Calculated properties

1. RuNiGeSi (space group P2_1), point defect Si(Ge)×, 32-atom cell: DFT-r2SCAN theoretical E_LUMO − E_HOMO 0.000 eV